Calculated properties

1. In2O3 [R3m]: r²SCAN E_form -1.8 eV atom⁻¹ [lab value: In2O3 (Ia-3): formation enthalpy -930.9 kJ/mol (298 K)]
2. KSeBiS [Cm]: AM05 E_form -0.7 eV atom⁻¹
3. Ba3MgN2O [P4/mmm]: GGA-PBEsol E_form -1.0 eV atom⁻¹
4. Ta6MoRh [Cmmm]: r2SCAN+SOC E_form -0.2 eV atom⁻¹
5. CGeSi6 [Amm2]: GGA-PBEsol E_form 0.2 eV atom⁻¹
6. BaSr2S3 [Immm]: r²SCAN E_form -2.5 eV atom⁻¹
7. MgZn2Se2Te [P3m1]: MS2 E_form -0.7 eV atom⁻¹
8. Ba4Sr6PdPt [C2/m]: GGA-PBEsol (remark: doubtful: it relaxed to a cell whose proportions differ from the given one's by over 8%) E_form -0.3 eV atom⁻¹
9. SrFe2SiP [I4mm]: DFT-LDA (remark: doubtful: it includes the strain energy of another functional's geometry) E_form -0.8 eV atom⁻¹
10. AuSn2 [R-3m]: DFT-LDA E_form -0.1 eV atom⁻¹ [lab value: AuSn2 (ε, orthorhombic, Pbca): formation enthalpy -42.5 kJ/mol]
11. Mg2Zn3SeTe4 [R3m]: BEEF-vdW (remark: doubtful: it includes the strain energy of another functional's geometry) E_form -0.7 eV atom⁻¹
12. VAgSi2 [P4/mmm]: r2SCAN+D3(BJ)-ATM E_form 0.1 eV atom⁻¹
13. TaAu5 [C2/m]: GGA-PBEsol E_form 0.0 eV atom⁻¹
14. TiPt2Ga [P6_3/mmc]: r²SCAN E_form -0.9 eV atom⁻¹
15. Mg3Hg2ZnS6 [P3m1]: GGA-PBEsol E_form -0.9 eV atom⁻¹
16. MgAg2Cu [I4/mmm]: r²SCAN E_form 0.0 eV atom⁻¹